Simulation summary

Sr2HfSnO6 (space group I4/m)
functional: WC
energy of formation: -3.1 eV per atom